DFT results

| Formula | Symmetry | Case | Method | Remark | Result |
|---|---|---|---|---|---|
| TiF4 adsorbed on Al-terminated γ-TiAl(110) precovered with 8.8 CH3 per nm² | - | 1.37 nm² cell | rev-vdW-DF2 | the surface itself rearranges; the layer rearranges into a higher form than its reference, and a lower one may exist; the layer has a lower arrangement that the search missed; the search may have missed a lower arrangement of the layer; may include a further rebuilding of the surface; the layer is metastable | net Bader charge on the adsorbate -2.04 e; work function change on adsorption -0.29 eV; highest harmonic wavenumber of the adsorbate 510 cm-1 |
| alpha-quartz germania | P3$_1$21 | defect pair of H at an interstitial site and H at an interstitial site ($\mathrm{H_{i}}$–$\mathrm{H_{i}}$), charge +1, spin 1/2, about C1 symmetry, nucleus: Ge with 4 O at 1.73 to 1.74 Å, 3.3 Å from the atom with the most spin | HSE06 | this charge is never the stable one; the isotropic part lacks core polarization | principal ⁷³Ge hyperfine value (smallest in size) -29.2 MHz; principal ⁷³Ge hyperfine value (middle in size) -29.3 MHz; principal ⁷³Ge hyperfine value (largest in size) -32.9 MHz |
| hydrogen interstitial defect in amorphous In-Ga-Zn oxide of metal composition In:Ga:Zn = 2:1:2 | - | mean over sites | HSE06 + transition-state theory with r2SCAN prefactors | a learned potential made the glass; not checked against measurements; leaves out hops that are too fast for the theory, which lowers the mean | log10 of the lowest-barrier hop's rate per second (charge +1, the proton moves to another O, at 400 °C) 7.8 |
| free-standing Hf$_{0.5}$Zr$_{0.5}$O$_2$ slab (parent phase: tetragonal P42/nmc, orientation: (110), cation layers: 6) | - | indexed on a 3.6 × 3.6 × 5.2 Å cell, Hf and Zr in alternate planes, with 2 H2O taken up on each face per 26 Å² cell | r2SCAN+rVV10 | this method missed its lab check; the bare film is only metastable; it may have no barrier to the lower form; only metastable | energy change from the bare film (per H2O taken up, negative if favorable) -1.990 eV |